Relaxed structures from a DFT study of a Ga vacancy near the interface of pseudomorphic Al0.5Ga0.5N on GaN(0001)

They can include metastable forms and reference structures, such as a clean host or a free molecule. Learned potentials proposed many of the starting structures, and made any amorphous part.

A periodic cell (Al40Ga119N160, charge +4, net moment 1 μB), relaxed in r2SCAN:
319
Lattice="12.7344 0 0 0 11.0283 0 0 0 25.6158" pbc="T T T"
N 3.232 1.835 0.571
N 0.033 1.847 0.719
N 6.391 1.849 0.691
N 9.579 1.848 0.688
N 1.611 4.6 0.678
N 4.797 4.61 0.73
N 7.984 4.606 0.688
N 11.168 4.605 0.725
N 0.018 7.361 0.678
N 3.202 7.363 0.719
N 6.382 7.361 0.676
N 9.573 7.363 0.726
N 1.611 10.121 0.721
N 4.793 10.117 0.66
N 7.983 10.117 0.738
N 11.162 10.119 0.677
Ga 1.63 0.934 1.349
Ga 4.797 0.934 1.331
Ga 3.2 3.678 1.341
Ga 7.999 0.929 1.375
Ga 11.162 0.919 1.367
Ga 0.021 3.69 1.377
Ga 6.401 3.699 1.375
Ga 9.572 3.684 1.369
Ga 1.596 6.439 1.368
Ga 7.981 6.441 1.369
Ga 11.166 6.444 1.374
Ga 4.8 6.452 1.382
Ga 0.002 9.193 1.364
Ga 3.185 9.194 1.388
Ga 6.407 9.185 1.38
Ga 9.585 9.198 1.379
N 1.62 0.931 3.283
N 4.789 0.925 3.266
N 7.975 0.929 3.304
N 11.161 0.925 3.302
N 0.018 3.683 3.307
N 3.198 3.672 3.278
N 6.384 3.681 3.303
N 9.566 3.683 3.305
N 1.607 6.438 3.302
N 4.79 6.441 3.31
N 7.97 6.441 3.305
N 11.16 6.441 3.309
N 0.016 9.197 3.3
N 3.201 9.198 3.307
N 6.378 9.196 3.304
N 9.569 9.199 3.312
Ga 0.02 1.844 3.95
Ga 6.381 1.843 3.95
Ga 4.787 4.597 3.949
Ga 3.203 1.843 3.951
Ga 9.57 1.847 3.958
Ga 1.609 4.598 3.952
Ga 7.976 4.602 3.958
Ga 11.158 4.603 3.957
Ga 0.015 7.359 3.959
Ga 3.196 7.356 3.961
Ga 6.382 7.356 3.964
Ga 9.566 7.358 3.957
Ga 1.604 10.121 3.951
Ga 4.791 10.121 3.955
Ga 7.976 10.117 3.957
Ga 11.16 10.117 3.961
N 0.014 1.841 5.894
N 3.195 1.842 5.892
N 6.373 1.841 5.892
N 9.561 1.842 5.899
N 1.605 4.598 5.895
N 4.782 4.598 5.892
N 7.966 4.599 5.9
N 11.154 4.599 5.9
N 0.011 7.357 5.901
N 3.192 7.359 5.901
N 6.375 7.358 5.903
N 9.559 7.356 5.899
N 1.602 10.117 5.894
N 4.784 10.118 5.895
N 7.967 10.114 5.898
N 11.153 10.114 5.902
Ga 1.602 0.925 6.542
Ga 4.784 0.925 6.544
Ga 7.966 0.924 6.54
Ga 11.154 0.924 6.54
Ga 0.011 3.679 6.541
Ga 3.193 3.679 6.541
Ga 6.374 3.679 6.54
Ga 9.56 3.681 6.539
Ga 1.6 6.436 6.541
Ga 4.783 6.435 6.541
Ga 7.968 6.438 6.541
Ga 11.151 6.437 6.541
Ga 0.011 9.196 6.541
Ga 3.191 9.197 6.542
Ga 6.374 9.197 6.541
Ga 9.559 9.194 6.54
N 1.597 0.923 8.496
N 4.776 0.923 8.494
N 7.959 0.923 8.493
N 11.147 0.923 8.491
N 0.004 3.677 8.495
N 3.187 3.676 8.493
N 6.367 3.677 8.494
N 9.553 3.679 8.488
N 1.595 6.433 8.491
N 4.777 6.433 8.494
N 7.961 6.436 8.49
N 11.145 6.436 8.492
N 0.005 9.195 8.492
N 3.186 9.195 8.496
N 6.367 9.194 8.491
N 9.552 9.193 8.491
Ga 0.003 1.839 9.129
Ga 3.187 1.841 9.13
Ga 6.367 1.839 9.128
Ga 9.554 1.842 9.119
Ga 1.597 4.596 9.126
Ga 4.775 4.595 9.128
Ga 7.962 4.598 9.119
Ga 11.143 4.597 9.122
Ga 0.003 7.355 9.119
Ga 3.184 7.354 9.121
Ga 6.37 7.355 9.119
Ga 9.551 7.354 9.122
Ga 1.592 10.114 9.129
Ga 4.778 10.115 9.127
Ga 7.96 10.112 9.121
Ga 11.145 10.113 9.119
N 3.181 1.84 11.096
N 6.356 1.835 11.095
N 9.548 1.841 11.076
N 12.731 1.834 11.095
N 1.594 4.593 11.089
N 4.766 4.591 11.094
N 7.958 4.596 11.077
N 11.135 4.594 11.083
N 3.177 7.352 11.082
N 6.366 7.354 11.078
N 9.544 7.352 11.082
N 12.732 7.354 11.076
N 1.585 10.114 11.095
N 4.774 10.116 11.091
N 7.953 10.109 11.082
N 11.138 10.111 11.077
Ga 1.591 0.923 11.719
Ga 4.766 0.921 11.726
Ga 7.958 0.919 11.696
Ga 11.132 0.917 11.708
Ga 3.178 3.672 11.726
Ga 6.368 3.679 11.697
Ga 9.543 3.675 11.71
Ga 12.727 3.679 11.697
Ga 1.584 6.435 11.705
Ga 4.773 6.437 11.695
Ga 7.954 6.431 11.708
Ga 11.137 6.434 11.696
Ga 3.18 9.19 11.696
Ga 6.365 9.189 11.707
Ga 9.546 9.191 11.698
Ga 12.723 9.189 11.705
N 1.619 0.942 13.707
N 4.728 0.905 13.731
N 7.981 0.936 13.66
N 11.095 0.899 13.686
N 3.145 3.65 13.731
N 0.016 3.695 13.661
N 6.394 3.695 13.663
N 9.508 3.655 13.689
N 1.549 6.416 13.681
N 7.921 6.412 13.685
N 4.8 6.453 13.659
N 11.161 6.45 13.659
N 3.204 9.203 13.661
N 6.332 9.171 13.685
N 9.569 9.208 13.662
N 12.687 9.17 13.681
Ga 6.374 1.845 14.248
Ga 12.705 1.844 14.249
Al 1.568 4.602 14.238
Ga 4.784 4.604 14.248
Al 6.365 7.351 14.243
Al 12.718 7.35 14.243
Ga 1.575 10.092 14.244
Al 4.768 10.092 14.237
Al 11.127 10.108 14.248
Al 3.173 1.837 14.296
Al 9.536 1.838 14.254
Al 7.954 4.596 14.254
Ga 11.126 4.598 14.256
Ga 3.174 7.345 14.25
Ga 9.541 7.353 14.258
Ga 7.953 10.112 14.26
N 1.526 4.588 16.149
N 4.733 10.06 16.149
N 9.491 1.818 16.169
N 6.399 1.861 16.232
N 12.72 1.857 16.226
N 4.815 4.626 16.233
N 7.912 4.571 16.167
N 11.152 4.611 16.231
N 6.331 7.329 16.152
N 12.679 7.328 16.152
N 3.199 7.358 16.227
N 9.564 7.37 16.232
N 1.594 10.1 16.22
N 7.975 10.136 16.242
N 11.089 10.09 16.158
N 3.136 1.816 16.336
Al 1.491 0.869 16.725
Ga 4.843 0.856 16.711
Ga 3.164 3.779 16.716
Al 7.95 0.923 16.8
Ga 11.095 0.909 16.782
Al 6.369 3.677 16.79
Ga 9.531 3.671 16.784
Al 12.707 3.679 16.773
Ga 1.559 6.444 16.773
Ga 7.946 6.425 16.78
Al 11.123 6.431 16.774
Al 4.777 6.452 16.773
Al 3.163 9.175 16.758
Ga 6.368 9.168 16.77
Al 9.536 9.189 16.78
Ga 12.691 9.17 16.773
Al 3.16 1.835 18.607
N 1.567 0.916 18.665
N 4.728 0.875 18.746
N 7.93 0.953 18.736
N 0.019 3.691 18.683
N 3.145 3.676 18.745
N 6.379 3.674 18.722
N 11.158 6.447 18.68
N 4.8 6.46 18.685
N 3.189 9.201 18.664
N 6.326 9.168 18.743
N 9.561 9.213 18.689
N 11.071 0.901 18.763
N 9.503 3.654 18.76
N 1.543 6.408 18.752
N 7.914 6.407 18.756
N 12.676 9.166 18.751
Ga 6.296 1.831 19.331
Al 9.509 1.843 19.318
Ga 12.697 1.846 19.282
Al 1.565 4.588 19.284
Ga 4.778 4.616 19.285
Al 7.952 4.592 19.309
Ga 11.129 4.6 19.307
Ga 3.171 7.349 19.292
Al 12.706 7.342 19.291
Al 6.364 7.351 19.3
Ga 9.545 7.354 19.304
Ga 1.573 10.089 19.274
Al 4.75 10.083 19.253
Ga 7.948 10.11 19.313
Al 11.113 10.104 19.304
N 4.734 9.841 21.134
N 9.453 1.828 21.223
N 1.548 4.562 21.195
N 7.927 4.574 21.21
N 6.354 7.339 21.207
N 12.678 7.317 21.197
N 11.093 10.094 21.211
N 12.729 1.856 21.263
N 11.172 4.605 21.282
N 4.825 4.664 21.273
N 3.194 7.357 21.278
N 9.584 7.374 21.278
N 1.599 10.098 21.259
N 7.983 10.14 21.296
N 6.242 1.832 21.476
Ga 1.543 6.464 21.848
Al 1.246 0.718 21.946
Al 7.978 0.887 21.924
Ga 11.054 0.909 21.853
Ga 9.546 3.68 21.869
Al 12.719 3.676 21.861
Al 6.389 3.801 21.904
Ga 3.187 4.042 21.941
Ga 7.977 6.439 21.854
Al 11.131 6.423 21.855
Al 4.8 6.511 21.851
Ga 12.664 9.136 21.85
Al 3.136 9.162 21.858
Ga 6.404 9.176 21.857
Al 9.552 9.186 21.859
N 4.994 1.546 22.074
N 4.92 1.373 23.335
N 1.661 0.945 23.704
N 0.049 3.704 23.745
N 4.828 6.479 23.745
N 11.194 6.463 23.746
N 3.217 9.211 23.74
N 8.06 0.936 23.783
N 11.142 0.907 23.804
N 3.154 3.719 23.794
N 9.54 3.662 23.82
N 6.451 3.779 23.766
N 1.553 6.421 23.8
N 7.964 6.429 23.807
N 6.377 9.159 23.808
N 9.605 9.223 23.75
N 12.718 9.183 23.803
Al 3.146 1.914 24.316
Ga 6.555 1.948 24.412
Al 9.604 1.854 24.428
Ga 12.729 1.878 24.419
Al 1.556 4.623 24.427
Ga 4.83 4.644 24.438
Al 8.02 4.637 24.426
Ga 11.159 4.618 24.407
Ga 3.175 7.31 24.409
Al 6.418 7.319 24.412
Ga 9.587 7.373 24.407
Al 12.729 7.361 24.413
Ga 1.603 10.094 24.427
Ga 8.01 10.111 24.434
Al 11.153 10.115 24.41
Al 4.795 9.768 24.491

A periodic cell (Al40Ga119N160, charge +4, net moment 1 μB), relaxed in r2SCAN:
319
Lattice="12.7344 0 0 0 11.0283 0 0 0 25.6158" pbc="T T T"
N -0.001 1.842 0.739
N 3.167 1.849 0.711
N 6.371 1.846 0.735
N 9.549 1.839 0.679
N 1.589 4.599 0.692
N 4.775 4.601 0.741
N 7.957 4.599 0.681
N 11.145 4.599 0.727
N 0 7.355 0.684
N 3.183 7.354 0.741
N 6.364 7.354 0.692
N 9.553 7.358 0.727
N 4.773 10.096 0.693
N 7.96 10.113 0.737
N 11.143 10.111 0.683
N 1.593 10.114 0.75
Ga 1.585 0.928 1.4
Ga 4.772 0.92 1.365
Ga 7.97 0.93 1.379
Ga 11.129 0.918 1.368
Ga 3.175 3.688 1.385
Ga 6.379 3.686 1.382
Ga 9.545 3.676 1.359
Ga 12.733 3.686 1.384
Ga 1.577 6.434 1.377
Ga 4.784 6.44 1.393
Ga 7.96 6.43 1.366
Ga 11.146 6.438 1.373
Ga 3.187 9.191 1.395
Ga 6.37 9.185 1.377
Ga 9.56 9.193 1.378
Ga 12.718 9.185 1.375
N 1.592 0.923 3.327
N 4.772 0.92 3.305
N 7.96 0.924 3.315
N 11.14 0.921 3.308
N 0.002 3.681 3.317
N 3.182 3.68 3.318
N 6.368 3.681 3.317
N 9.549 3.679 3.303
N 1.59 6.436 3.313
N 4.777 6.438 3.323
N 7.957 6.436 3.306
N 11.145 6.438 3.311
N 3.185 9.194 3.323
N 6.365 9.193 3.312
N 9.553 9.196 3.313
N 12.733 9.192 3.311
Ga 3.186 1.841 3.966
Ga 6.366 1.84 3.958
Ga 9.551 1.844 3.958
Ga 12.73 1.843 3.962
Ga 1.59 4.599 3.967
Ga 4.777 4.598 3.965
Ga 7.962 4.599 3.958
Ga 11.14 4.599 3.954
Ga 3.182 7.353 3.966
Ga 6.371 7.355 3.964
Ga 9.551 7.355 3.954
Ga 12.733 7.355 3.963
Ga 1.589 10.111 3.966
Ga 4.777 10.114 3.966
Ga 7.96 10.114 3.958
Ga 11.142 10.114 3.961
N 0.002 1.841 5.907
N 3.185 1.841 5.91
N 6.366 1.841 5.905
N 9.551 1.841 5.904
N 1.594 4.599 5.91
N 4.776 4.598 5.91
N 7.959 4.599 5.904
N 11.144 4.598 5.9
N 0.002 7.356 5.907
N 3.184 7.357 5.911
N 6.367 7.357 5.908
N 9.551 7.356 5.9
N 1.594 10.113 5.91
N 4.776 10.114 5.91
N 7.958 10.113 5.904
N 11.145 10.113 5.906
Ga 1.593 0.923 6.547
Ga 4.776 0.923 6.547
Ga 7.958 0.923 6.541
Ga 11.143 0.923 6.539
Ga -0.001 3.68 6.542
Ga 3.184 3.678 6.546
Ga 6.368 3.678 6.543
Ga 9.552 3.68 6.535
Ga 1.593 6.437 6.545
Ga 4.776 6.437 6.546
Ga 7.96 6.437 6.538
Ga 11.142 6.436 6.536
Ga 0.001 9.194 6.543
Ga 3.185 9.195 6.548
Ga 6.367 9.195 6.544
Ga 9.551 9.193 6.537
N 1.596 0.922 8.505
N 4.775 0.922 8.503
N 7.957 0.923 8.498
N 11.146 0.924 8.491
N 0.003 3.679 8.498
N 3.185 3.676 8.501
N 6.367 3.677 8.5
N 9.553 3.681 8.486
N 1.595 6.436 8.498
N 4.776 6.437 8.502
N 7.959 6.439 8.49
N 11.144 6.437 8.489
N 0.005 9.196 8.496
N 3.186 9.197 8.506
N 6.365 9.196 8.498
N 9.551 9.194 8.492
Ga 0.001 1.84 9.123
Ga 3.187 1.841 9.131
Ga 6.365 1.839 9.127
Ga 9.555 1.844 9.11
Ga 1.595 4.598 9.121
Ga 4.774 4.597 9.122
Ga 7.964 4.6 9.111
Ga 11.142 4.599 9.115
Ga 0.001 7.356 9.114
Ga 3.183 7.357 9.125
Ga 6.371 7.358 9.119
Ga 9.552 7.355 9.114
Ga 1.593 10.113 9.131
Ga 4.778 10.115 9.13
Ga 7.959 10.111 9.12
Ga 11.144 10.114 9.113
N 0.004 1.838 11.09
N 3.192 1.841 11.103
N 6.361 1.837 11.1
N 9.558 1.845 11.068
N 1.599 4.597 11.086
N 4.771 4.597 11.089
N 7.966 4.601 11.069
N 11.142 4.598 11.076
N 0.002 7.356 11.073
N 3.182 7.36 11.092
N 6.373 7.362 11.083
N 9.553 7.354 11.076
N 1.595 10.114 11.104
N 4.78 10.119 11.103
N 7.957 10.108 11.086
N 11.146 10.114 11.071
Ga 1.595 0.927 11.709
Ga 4.773 0.92 11.731
Ga 7.972 0.923 11.679
Ga 11.141 0.919 11.696
Ga 3.183 3.678 11.715
Ga 6.376 3.688 11.68
Ga 9.553 3.679 11.697
Ga 12.733 3.682 11.689
Ga 1.587 6.438 11.697
Ga 4.78 6.44 11.686
Ga 7.965 6.435 11.696
Ga 11.144 6.436 11.69
Ga 3.19 9.195 11.709
Ga 6.369 9.194 11.713
Ga 9.558 9.191 11.686
Ga 12.728 9.189 11.696
N 8.007 0.941 13.641
N 6.41 3.711 13.642
N 9.59 9.209 13.649
N 1.628 0.947 13.697
N 11.113 0.901 13.673
N 0.027 3.7 13.652
N 3.155 3.659 13.716
N 9.526 3.662 13.673
N 1.558 6.421 13.675
N 7.938 6.42 13.671
N 4.811 6.458 13.651
N 11.174 6.454 13.653
N 3.224 9.211 13.697
N 6.339 9.18 13.713
N 12.699 9.171 13.674
N 4.743 0.903 13.763
Al 9.562 1.847 14.235
Ga 6.41 1.864 14.211
Ga 12.716 1.851 14.239
Al 1.577 4.607 14.227
Ga 4.796 4.607 14.23
Al 7.976 4.605 14.235
Ga 3.183 7.335 14.238
Al 6.38 7.342 14.226
Ga 9.557 7.356 14.249
Al 12.729 7.353 14.237
Ga 1.575 10.102 14.228
Ga 7.984 10.121 14.231
Al 11.143 10.114 14.236
Al 3.173 1.852 14.277
Ga 11.14 4.602 14.251
Al 4.783 10.096 14.274
N 9.53 1.829 16.141
N 1.535 4.594 16.137
N 7.945 4.584 16.141
N 6.353 7.311 16.136
N 12.694 7.334 16.149
N 11.112 10.099 16.146
N 0.006 1.865 16.214
N 6.458 1.893 16.18
N 4.83 4.633 16.208
N 11.172 4.617 16.224
N 3.207 7.344 16.218
N 9.585 7.376 16.224
N 1.593 10.109 16.205
N 8.02 10.141 16.208
N 3.139 1.84 16.299
N 4.754 10.07 16.291
Ga 4.873 0.972 16.621
Al 1.505 0.879 16.715
Ga 3.176 3.803 16.704
Al 3.109 9.142 16.714
Ga 6.476 9.128 16.706
Al 7.995 0.935 16.768
Ga 11.121 0.919 16.777
Al 6.4 3.704 16.767
Ga 9.552 3.675 16.779
Al 12.722 3.683 16.772
Ga 1.56 6.435 16.775
Al 4.792 6.447 16.768
Ga 7.979 6.417 16.778
Al 11.14 6.432 16.774
Al 9.574 9.192 16.771
Ga 12.696 9.172 16.773
N 4.785 0.924 18.643
Al 3.192 1.851 18.574
Al 4.793 10.115 18.59
N 1.605 0.921 18.651
N 7.997 0.942 18.666
N 0.04 3.693 18.679
N 3.162 3.687 18.72
N 6.405 3.707 18.663
N 9.52 3.659 18.75
N 4.814 6.465 18.679
N 11.176 6.451 18.68
N 3.195 9.199 18.655
N 6.363 9.169 18.723
N 9.589 9.213 18.677
N 11.113 0.905 18.75
N 1.56 6.411 18.755
N 7.929 6.421 18.751
N 12.703 9.169 18.75
Al 9.544 1.842 19.313
Ga 6.393 1.858 19.335
Ga 12.73 1.85 19.297
Al 1.584 4.585 19.292
Ga 4.807 4.604 19.289
Al 7.961 4.595 19.309
Ga 11.144 4.599 19.312
Ga 3.191 7.343 19.286
Al 12.721 7.343 19.299
Al 6.373 7.354 19.291
Ga 9.561 7.358 19.307
Ga 1.588 10.107 19.276
Ga 7.984 10.133 19.286
Al 11.137 10.114 19.298
N 9.511 1.815 21.21
N 6.448 1.916 21.243
N 1.566 4.544 21.201
N 7.926 4.586 21.207
N 12.691 7.319 21.205
N 6.332 7.352 21.198
N 11.108 10.102 21.2
N 0.046 1.848 21.271
N 4.82 4.645 21.269
N 11.182 4.602 21.281
N 3.206 7.357 21.269
N 9.586 7.379 21.281
N 1.597 10.112 21.262
N 8.01 10.14 21.265
N 4.34 0.938 21.488
N 3.432 1.618 21.454
Ga 11.093 0.92 21.864
Al 7.927 0.95 21.86
Al 6.386 3.671 21.861
Ga 9.54 3.665 21.858
Al 12.725 3.666 21.871
Ga 1.525 6.396 21.863
Ga 7.996 6.391 21.866
Al 11.133 6.416 21.862
Al 4.8 6.47 21.874
Ga 12.639 9.145 21.864
Al 9.594 9.194 21.86
Al 1.385 0.792 21.956
Ga 3.203 3.949 21.954
Al 2.842 8.991 21.997
Ga 6.687 9.025 21.976
N 11.178 6.459 23.749
N 9.585 9.22 23.747
N 1.623 0.943 23.766
N 7.996 0.945 23.75
N 11.111 0.903 23.812
N 0.035 3.699 23.754
N 3.146 3.663 23.821
N 6.405 3.708 23.752
N 9.516 3.661 23.81
N 1.558 6.413 23.808
N 7.924 6.422 23.811
N 4.811 6.453 23.755
N 3.216 9.208 23.756
N 6.334 9.168 23.812
N 12.707 9.174 23.809
N 4.737 0.903 24.078
Al 9.547 1.848 24.41
Ga 6.407 1.867 24.404
Ga 12.705 1.865 24.434
Al 1.559 4.599 24.439
Ga 4.815 4.598 24.438
Al 7.965 4.597 24.413
Ga 11.137 4.606 24.407
Ga 3.195 7.311 24.445
Al 6.368 7.321 24.44
Al 12.72 7.348 24.421
Ga 9.56 7.362 24.41
Al 4.775 10.07 24.436
Ga 7.996 10.149 24.436
Al 11.135 10.115 24.42
Al 3.138 1.863 24.462
Ga 1.573 10.118 24.463

A periodic cell (Al40Ga119N160, charge +3), relaxed in r2SCAN:
319
Lattice="12.7344 0 0 0 11.0283 0 0 0 25.6158" pbc="T T T"
N 3.229 1.815 0.569
N 4.796 10.122 0.619
N 0.026 1.835 0.722
N 6.377 1.821 0.673
N 9.571 1.831 0.682
N 1.61 4.586 0.672
N 4.79 4.59 0.722
N 7.97 4.584 0.676
N 11.161 4.589 0.724
N 0.017 7.345 0.677
N 6.379 7.343 0.68
N 9.567 7.343 0.725
N 3.204 7.353 0.719
N 1.612 10.107 0.721
N 7.984 10.099 0.733
N 11.162 10.102 0.679
Ga 1.633 0.922 1.335
Ga 4.792 0.908 1.332
Ga 3.197 3.651 1.325
Ga 3.218 9.196 1.347
Ga 6.379 9.184 1.338
Ga 7.982 0.913 1.353
Ga 11.155 0.906 1.358
Ga 0.018 3.678 1.368
Ga 6.39 3.664 1.35
Ga 9.56 3.667 1.354
Ga 1.605 6.428 1.354
Ga 4.796 6.435 1.368
Ga 7.968 6.421 1.354
Ga 11.163 6.43 1.365
Ga 0.009 9.18 1.357
Ga 9.578 9.181 1.369
N 1.616 0.921 3.279
N 4.785 0.915 3.274
N 7.97 0.919 3.294
N 11.157 0.914 3.299
N 0.015 3.674 3.304
N 3.194 3.661 3.272
N 6.38 3.667 3.29
N 9.561 3.672 3.299
N 1.605 6.428 3.296
N 4.788 6.428 3.304
N 7.968 6.427 3.299
N 11.158 6.431 3.306
N 0.015 9.186 3.298
N 3.204 9.191 3.288
N 6.373 9.187 3.285
N 9.567 9.187 3.308
Ga 0.018 1.833 3.939
Ga 3.2 1.833 3.943
Ga 6.378 1.832 3.94
Ga 9.563 1.835 3.945
Ga 1.609 4.589 3.941
Ga 4.785 4.585 3.934
Ga 7.969 4.59 3.945
Ga 11.154 4.592 3.946
Ga 0.014 7.349 3.949
Ga 9.562 7.346 3.946
Ga 3.196 7.351 3.942
Ga 6.379 7.35 3.944
Ga 1.609 10.109 3.934
Ga 4.79 10.108 3.943
Ga 7.969 10.106 3.937
Ga 11.158 10.106 3.951
N 0.012 1.836 5.89
N 3.193 1.837 5.891
N 6.372 1.836 5.889
N 9.559 1.836 5.894
N 1.603 4.593 5.891
N 4.781 4.592 5.886
N 7.964 4.593 5.894
N 11.152 4.593 5.896
N 0.01 7.352 5.897
N 3.191 7.354 5.892
N 6.374 7.353 5.893
N 9.558 7.35 5.895
N 1.602 10.111 5.886
N 4.783 10.112 5.891
N 7.965 10.108 5.889
N 11.152 10.109 5.897
Ga 1.601 0.918 6.534
Ga 4.783 0.919 6.535
Ga 7.965 0.918 6.531
Ga 11.152 0.92 6.532
Ga 0.01 3.674 6.533
Ga 3.192 3.675 6.534
Ga 6.372 3.674 6.532
Ga 9.557 3.675 6.53
Ga 1.601 6.432 6.532
Ga 4.782 6.431 6.529
Ga 7.965 6.432 6.53
Ga 11.15 6.433 6.533
Ga 0.011 9.191 6.532
Ga 3.191 9.192 6.532
Ga 6.374 9.191 6.531
Ga 9.557 9.189 6.53
N 1.596 0.922 8.492
N 4.776 0.923 8.491
N 7.959 0.922 8.489
N 11.147 0.923 8.488
N 0.005 3.677 8.492
N 3.187 3.676 8.491
N 6.367 3.677 8.492
N 9.553 3.679 8.485
N 1.596 6.433 8.488
N 4.777 6.433 8.488
N 7.961 6.436 8.485
N 11.145 6.436 8.489
N 0.006 9.194 8.488
N 3.186 9.195 8.492
N 6.368 9.194 8.487
N 9.553 9.193 8.487
Ga 0.003 1.839 9.125
Ga 3.187 1.841 9.126
Ga 6.367 1.839 9.124
Ga 9.554 1.842 9.114
Ga 1.597 4.598 9.122
Ga 4.775 4.597 9.124
Ga 7.962 4.599 9.115
Ga 11.143 4.597 9.117
Ga 0.004 7.356 9.115
Ga 3.186 7.354 9.117
Ga 6.37 7.355 9.115
Ga 9.551 7.354 9.118
Ga 1.593 10.114 9.125
Ga 4.779 10.114 9.122
Ga 7.96 10.111 9.117
Ga 11.145 10.112 9.115
N -0.001 1.839 11.094
N 3.182 1.846 11.094
N 6.359 1.841 11.092
N 9.55 1.845 11.075
N 1.596 4.601 11.089
N 4.767 4.599 11.094
N 7.959 4.603 11.075
N 11.136 4.599 11.082
N 0 7.359 11.077
N 3.18 7.358 11.081
N 6.367 7.359 11.077
N 9.545 7.356 11.082
N 1.587 10.119 11.094
N 4.776 10.121 11.088
N 7.955 10.113 11.08
N 11.141 10.115 11.076
Ga 1.593 0.928 11.719
Ga 4.767 0.926 11.725
Ga 7.96 0.923 11.697
Ga 11.133 0.922 11.707
Ga 3.179 3.679 11.726
Ga 6.369 3.685 11.697
Ga 9.544 3.68 11.71
Ga 12.729 3.685 11.697
Ga 1.588 6.442 11.708
Ga 4.775 6.444 11.701
Ga 7.954 6.438 11.711
Ga 11.139 6.44 11.698
Ga 3.182 9.196 11.698
Ga 6.367 9.194 11.709
Ga 9.548 9.196 11.701
Ga 12.726 9.195 11.708
N 1.622 0.95 13.708
N 4.73 0.915 13.727
N 7.985 0.942 13.66
N 11.098 0.908 13.686
N 0.02 3.706 13.662
N 3.147 3.663 13.729
N 6.396 3.706 13.662
N 9.509 3.665 13.689
N 1.556 6.431 13.687
N 7.92 6.423 13.69
N 4.803 6.467 13.669
N 11.165 6.46 13.661
N 3.209 9.215 13.663
N 6.334 9.181 13.686
N 9.572 9.216 13.666
N 12.694 9.181 13.687
Ga 6.378 1.855 14.249
Al 1.571 4.616 14.243
Al 4.772 10.104 14.244
Al 3.175 1.85 14.299
Al 9.539 1.847 14.257
Ga 12.708 1.854 14.252
Ga 4.787 4.616 14.254
Al 7.954 4.606 14.261
Ga 11.128 4.607 14.262
Ga 3.179 7.364 14.269
Al 6.368 7.366 14.26
Ga 9.543 7.361 14.265
Al 12.723 7.361 14.25
Ga 1.585 10.101 14.258
Ga 7.954 10.118 14.271
Al 11.131 10.117 14.253
N 9.496 1.829 16.168
N 6.406 1.872 16.225
N 12.723 1.871 16.228
N 1.527 4.61 16.152
N 4.818 4.642 16.238
N 7.91 4.583 16.172
N 11.153 4.622 16.234
N 12.684 7.342 16.159
N 6.335 7.353 16.172
N 9.567 7.376 16.238
N 1.611 10.113 16.239
N 4.741 10.08 16.153
N 11.095 10.1 16.162
N 3.135 1.837 16.319
N 3.208 7.389 16.251
N 7.975 10.14 16.252
Al 1.498 0.888 16.732
Ga 4.843 0.879 16.717
Ga 3.164 3.795 16.719
Al 7.955 0.931 16.804
Ga 11.099 0.92 16.789
Al 6.37 3.682 16.801
Ga 9.529 3.682 16.794
Al 12.711 3.695 16.78
Ga 7.946 6.436 16.799
Al 11.129 6.442 16.785
Ga 1.568 6.466 16.789
Al 4.783 6.468 16.791
Al 3.189 9.208 16.807
Ga 6.359 9.193 16.812
Al 9.542 9.196 16.789
Ga 12.7 9.184 16.785
Al 3.159 1.865 18.62
N 1.572 0.94 18.667
N 4.728 0.922 18.716
N 7.943 0.952 18.723
N 0.022 3.71 18.687
N 3.138 3.702 18.74
N 6.374 3.669 18.727
N 4.806 6.474 18.697
N 11.167 6.458 18.688
N 9.574 9.211 18.692
N 3.241 9.261 18.738
N 11.078 0.909 18.765
N 9.498 3.664 18.766
N 1.562 6.441 18.765
N 7.907 6.415 18.774
N 6.306 9.21 18.802
N 12.694 9.182 18.759
Al 9.509 1.846 19.324
Ga 12.699 1.863 19.292
Al 1.566 4.617 19.294
Ga 4.779 4.623 19.296
Al 7.934 4.588 19.333
Ga 11.125 4.609 19.318
Ga 3.195 7.387 19.321
Al 6.359 7.376 19.327
Ga 9.546 7.353 19.323
Al 12.715 7.357 19.307
Ga 1.583 10.117 19.297
Ga 7.969 10.116 19.33
Al 11.123 10.111 19.315
Ga 6.309 1.816 19.363
Al 4.778 10.198 19.365
N 9.444 1.815 21.221
N 7.862 4.519 21.229
N 1.543 4.599 21.2
N 12.689 7.326 21.207
N 6.336 7.38 21.222
N 11.108 10.087 21.216
N 12.726 1.871 21.266
N 4.806 4.646 21.272
N 11.156 4.6 21.285
N 9.576 7.343 21.289
N 3.248 7.459 21.293
N 1.618 10.132 21.267
N 8.031 10.105 21.292
N 6.2 1.64 21.425
N 4.841 10.394 21.365
Al 7.952 0.849 21.902
N 4.886 0.856 21.932
Ga 11.045 0.905 21.862
Al 6.309 3.636 21.897
Ga 9.517 3.667 21.871
Al 12.714 3.691 21.868
Ga 3.168 4.038 21.948
Ga 7.941 6.41 21.866
Al 11.135 6.416 21.864
Ga 1.581 6.516 21.863
Al 4.809 6.512 21.869
Ga 12.687 9.145 21.863
Ga 6.424 9.22 21.896
Al 9.57 9.16 21.869
Al 3.206 9.293 21.893
Al 1.249 0.744 21.961
N 4.844 0.847 23.502
N 1.643 0.936 23.72
N 0.046 3.697 23.747
N 4.826 6.448 23.749
N 8.038 0.912 23.767
N 11.132 0.894 23.808
N 9.527 3.645 23.818
N 3.163 3.652 23.78
N 6.407 3.681 23.758
N 1.578 6.411 23.804
N 7.938 6.394 23.813
N 11.195 6.447 23.751
N 6.38 9.143 23.824
N 3.241 9.217 23.754
N 9.615 9.194 23.756
N 12.724 9.168 23.808
Al 3.22 1.817 24.286
Al 4.826 10.066 24.348
Ga 6.432 1.823 24.353
Al 9.572 1.832 24.417
Ga 12.73 1.865 24.42
Al 1.571 4.598 24.419
Ga 4.824 4.607 24.424
Al 7.975 4.583 24.408
Ga 11.147 4.599 24.404
Al 0.005 7.342 24.411
Al 6.393 7.331 24.415
Ga 9.571 7.341 24.403
Ga 3.208 7.351 24.404
Ga 1.618 10.079 24.423
Ga 8.007 10.088 24.423
Al 11.156 10.098 24.412
